formula & symmetry & case & functional & remark & result \\
\hline
monoclinic HfO2 & P21/c & Sr on Hf's site, charge -1, spin 1/2, about C1 symmetry, nucleus: O with 1 O at 2.09 Å and 4 Hf at 2.18 to 2.43 Å, 2.09 Å from the atom with the most spin & DD-PBE0 on HSE06 geometries & this charge is never the stable one & isotropic hyperfine interaction with the oxygen-17 nucleus -78.1 MHz; anisotropic ¹⁷O hyperfine coupling constant b (A∥ = a + 2b) -66.4 MHz; ¹⁷O quadrupolar coupling constant C$_{Q}$ -6.28 MHz; spin-up minus spin-down electron count in the atom's Voronoi cell 0.406 electrons \\
CH$_{3}$OH* → CH$_{3}$O* + H* on EtCp-precovered Ir(211) (1.6 EtCp/nm²) & - & lateral cell area: 1.82 nm² & harmonic transition-state theory on r2SCAN+rVV10//rev-vdW-DF2 & the same calculation in rev-vdW-DF2 missed its lab check on clean surfaces' barriers; any barrier to entering the layer is left out & log₁₀ of the reaction probability per gas-surface collision at 300 °C, without blocking by the layer 0.0 \\
adsorbate-free Al (111) facet & - & C atom (in CO; bonded to O, and to Al of the surface) of the adsorbed product of the step CCTBA → CO* + C11H10Co2O5* (CCTBA dissociates at its Co-C bond), at a coverage of 0.91/nm² & r2SCAN ΔSCF on r2SCAN+rVV10 geometries & its lab check passed, but had no case like this; the product may have lower forms & C 1s binding energy (referenced to the Fermi level, calibrated to one measured line) 285.77 eV \\
theta-phase CuAl$_{2}$, (112)[1$\bar{1}$0] symmetric tilt GB, Ge on Al site & - & one solute per 0.83 nm² of boundary area & RPBE & not checked against measurements; the fracture surfaces are metastable & change in Griffith work of interfacial separation per solute atom (Rice-Wang, negative if embrittling), solute kept at the site where cleavage finds it -0.41 eV \\
hydroxylated α-cristobalite SiO$_{2}$(101) (single silanols, 4.9 OH/nm²) & - & reaction O-SiH(NMe2)2* + OH → O-SiH(NMe2)(OH)* + NMe2 (ligand's substitution by a radical; following O-H* + SiH(NMe2)3 → O-SiH(NMe2)2* + HNMe2; the grafted Si is bonded to one O of the surface), lateral cell size 1.63 nm² & HSE06-D3(BJ)//r2SCAN+rVV10 & not checked against measurements; a higher saddle may lie on the way; an electron probably moves, or a bond changes, on adsorption; the surface has already gained unpaired spins & barrier height ΔE‡ referenced to the adsorbed reactant state 0.26 eV \\
otherwise clean Si(001)-2×1 with in-plane strain ε∥ = +1.5% & - & reaction SiH2Cl* → SiHCl* + H* (decomposition of an adsorbed fragment; the group's H moves to a surface Si atom that is two bonds from its site) at the two atoms of one dimer (Si-SiH2Cl and Si-Cl), lateral cell area of 2.44 nm² & rev-vdW-DF2//r2SCAN+rVV10 & r2SCAN+rVV10 missed its lab check on barriers; a bare dimer is flat rather than buckled in some state; a ligand bridges two atoms, which the equation doesn't show; a spin crossing wasn't calculated; a state may be no true minimum; its electronic state is in doubt; on this stretched face a flat dimer may be lower; the reference surface relaxed to a lower form & activation energy of the reverse reaction 0.76 eV \\
β-Si$_{3}$N$_{4}$(0001) with NH$_{2}$ and NH coverages of 6.0 and 6.0 nm⁻² & - & band of the symmetric Si-N stretch of NH bonded to two Si (mixed with the skeletal bend at Si bonded to C, N and two O; antisymmetric Si-O stretch of O bonded to C and Si; the higher in wavenumber of 2 such; one mode per cell) at the reacting site after the step N-H* + Si(nPr)(OMe)3 → N-Si(nPr)(OMe)2* + MeOH, A$_{cell}$ = 1.5 nm² & r2SCAN+rVV10 & the product may have lower forms & mean internuclear distance r of the bonds taking part in the stretch 1.725 angstrom; Cartesian interatomic force constant along the bond 18.6 eV/Å²; proportion of the band due to the named motion 24 % \\
gaseous HfH(vinyl)3 & - & name: hydridotrivinylhafnium & binary-encounter-Bethe (BEB) theory on Hartree-Fock orbitals with an ωB97M-V threshold & not checked against measurements & total electron ionization cross section at 10 eV 0.0606 Å²; total electron ionization cross section at 12 eV 1.32 Å² \\
Mo_Al at the Σ3 (112)[1$\bar{1}$0] STGB in CsCl-type IrAl & - & one solute per 0.88 nm² of boundary area & DFT (PBEsol) & not checked against measurements & Rice-Wang change in work of separation per solute atom, solute at its most stable site on either fracture surface (negative if embrittling) -0.93 eV \\
MoClF$_{5}$ + HCl → MoCl$_{2}$F$_{4}$ + HF protolysis transition state in the gas phase & - & singlet pathway & ωB97X-D3(BJ) & - & d(Mo–F) of the breaking bond 2.07 angstrom; order of the breaking molybdenum-fluorine bond from Mayer analysis 0.53; d(H–Cl) of the breaking bond 1.46 angstrom; order of the breaking hydrogen-chlorine bond from Mayer analysis 0.59; forming Mo–Cl bond length 2.68 angstrom; BO_Mayer(Mo–Cl) of the forming bond 0.64 \\
niobium disilicide (NbSi$_{2}$) & P6$_{2}$22 & Sn atom occupying a Si lattice site & DFT (r2SCAN) & not checked against measurements & Sn impurity formation energy, referenced to bulk Sn and bulk Si 1.45 eV \\
carborundum (SiC) & P6$_{3}$mc & substitutional Cr on the Si site at the C core of the basal 90° Shockley partial dislocation, 4H polytype, Burgers vector 1/3⟨1-100⟩, line along ⟨11-20⟩, glide plane (0001), core structure: glide set, with the single-period reconstruction, one defect per 12.3 Å of line & HSE06 on r2SCAN geometries & the same calculation in r2SCAN missed its lab check in Si & defect–dislocation binding energy at E$_{F}$ = E$_{V}$ + 0.51 eV, positive for attraction 1.00 eV; defect–dislocation binding energy at E$_{F}$ = E$_{V}$ + 2.61 eV, positive for attraction 1.08 eV \\
hydroxylated wurtzite ZnO(10$\bar{1}$0) (OH_t 3.0 nm⁻², OH_br 3.0 nm⁻², H$_{2}$O 3.0 nm⁻²) & - & Cl atom (bonded to Zn of the surface; accepting 2 H bonds from O) of reacted SiMe3Cl (split into C3H10OSi (with OH from the slab, with no bond to the surface) and Cl (on Zn)), at a coverage of 0.75/nm² & PBEsol ΔSCF on r2SCAN+rVV10 geometries & its lab check passed, but had no case like this; other products may be lower & Cl 2p3/2 BE (vs. E$_{vac}$ of the adsorbate-free surface, one-point calibration to experiment) 203.38 eV \\
reaction Si2Cl6* → 2 SiCl3* on Si-terminated PtSi(011) (axes b < a < c) precovered with 15.8 Si per nm² & - & lateral cell area: 1.58 nm² & r2SCAN+rVV10//rev-vdW-DF2 & the same calculation in rev-vdW-DF2 missed its lab check on clean surfaces' barriers; the search may have missed a lower arrangement of the layer; DFT didn't follow the whole path; the clean surface's value is doubtful; it binds differently on the clean surface & transition-state destabilization relative to the clean surface, both energies referenced to the gas (positive = less stable) 0.41 eV \\
ScAl$_{7}$N$_{8}$ & Cm & Au atom occupying a Sc lattice site, chemically ordered alloy & hybrid DFT (HSE06) & a charge may not be stable; the carriers may be the host's own & highest thermodynamically stable charge state 2 e \\
the W adatom on Si/W-terminated C11b WSi2(103) & - & ideal cut & r2SCAN + transition-state theory with r2SCAN vibrations & this method missed its lab check on pure metals' adatoms; its lowest form is W on Si's site plus Si adatom; this ideal face wouldn't be stable in equilibrium; may not be converged with the cell's size & log₁₀ δD (surface mass transport, cm³/s, 100 °C, along [010], stoichiometric) -40.7; log₁₀ δD (surface mass transport, cm³/s, 300 °C, along [010], stoichiometric) -29.7; log₁₀ δD (surface mass transport, cm³/s, 400 °C, along [010], stoichiometric) -26.7 \\
Ge(111), with one H on each top Ge atom & - & etch step (*Ge)3GeH + Cl2(g) → (*Ge)2GeHCl + *GeCl (Cl2 breaking the Ge-Ge back bond), 1.25 nm² cell & rev-vdW-DF2//r2SCAN+rVV10 & not checked against measurements; a ligand bridges two atoms, which the equation doesn't show; other bonds change too & ΔE$_{rxn}$ from isolated reactants to product -0.90 eV \\
reaction Ru(hfac)2(CO)2* → Ru(hfac)2(CO)* + CO* on Ru(0001) precovered with 23.9 B per nm² & - & 1.59 nm² cell, hfac: hexafluoroacetylacetonate & harmonic transition-state theory on rev-vdW-DF2 & this method missed its lab check on clean surfaces' barriers; the barrier may be too high, as the path starts above the reactants' lowest state; the search may have missed a lower arrangement of the layer; may be too fast, as any rise to the separated fragments isn't counted & log10(k$_{1}$/s⁻¹), forward step, T = 200 °C -3.3; log10(k$_{1}$/s⁻¹), forward step, T = 300 °C -0.4; log10(k$_{1}$/s⁻¹), forward step, T = 400 °C 1.6; log10 of the reaction probability per gas-surface collision at 300 °C -10.4 \\
S adatom on Cu(110) & - & - & transition-state theory on PBEsol with r2SCAN+rVV10's prefactor & the same calculation in r2SCAN+rVV10 missed its lab check on barriers & jump rate per path in the next-easiest direction after the easiest at 25 °C 2.4e-06 s⁻¹; jump rate per path in the next-easiest direction after the easiest at 100 °C 0.010 s⁻¹; jump rate per path in the next-easiest direction after the easiest at 250 °C 130 s⁻¹; jump rate per path in the next-easiest direction after the easiest at 400 °C 26000 s⁻¹ \\
Ag at the Σ3 (111)[1-10] symmetric tilt grain boundary in bcc W & - & substituting for W, 1.44 solute atoms per nm² & LAK + Landauer transport & the same calculation in r2SCAN missed its lab check on pure metals' clean boundaries; the functionals differ widely on the added resistance; may not be converged & solute contribution to the specific grain boundary resistance -0.19 fΩ m²; areal resistance 1.48 fΩ m²; mean electron reflectivity 52.2 %; Landauer–Büttiker conductance per unit area 0.3523 ×10¹⁵ S/m² \\
amorphous phase of In-Ga-Zn-O with 2:1:1 cation stoichiometry & - & O atom (neighbours Ga at 1.94 Å (which has 5 O), Zn at 2.04 Å (4 O), Zn at 2.13 Å (4 O), In at 2.16 Å (4 O); 2.65 Å from the defect) at an O vacancy (charge 0; the missing O was bonded to 3 In and 1 Zn; nearest metals In at 1.8 Å, In at 2.0 Å, Zn at 2.1 Å, In at 2.6 Å and Ga at 3.3 Å), spectral broadening 1 eV, measured ZnO peak used as the energy calibration standard & r2SCAN with half a core hole & not checked against measurements; a learned potential made the glass & maximum cross-section σ$_{max}$ of the 1st of 4 O K-edge absorption peaks 1.12 Mb; oxygen K-edge photoabsorption cross section at peak 2 of 4 0.92 Mb; σ$_{peak}$ (O K-edge XAS, peak 3 of 4) 0.51 Mb; O K-edge XAS peak cross-section (peak 4 of 4) 0.69 Mb \\
amorphous indium zinc oxide with an atomic In:Zn ratio of 5:1 & - & O atom (bonded to 4 In at 2.07 to 2.24 Å), pristine structure from quench run 7 & DFT (r2SCAN) & such values missed their lab check; a learned potential made the glass; the sign means little, as η is near 1 & oxygen-17 quadrupolar coupling C_Q -2.18 MHz; quadrupole asymmetry parameter η 0.97 \\
S-for-Si substitution at the B20 CoSi(001)‖bcc-Ta(110) coincidence interface & - & area per solute 1.15 nm², surface cell ratio 6:15, relative rotation 1°, residual Ta strain 2.7% / -3.2% & RPBE & not checked against measurements; an idealized interface, with no sites tried inside the Ta; the interface was relaxed in a higher electronic state & minimum segregation energy over all sites, relative to a substitutional site in bulk CoSi (negative if bound) -1.58 eV \\
clean AlN(10$\bar{1}$0) slab & - & reacted Hf(NEtMe)4 (split into C9H24HfN3 (on Al and N) and C3H8N (on Al)), at a coverage of 0.59/nm² & r2SCAN on r2SCAN+rVV10 geometries & other products may be lower & vacuum-level shift upon adsorption (vs. the adsorbate-free surface) -0.97 eV \\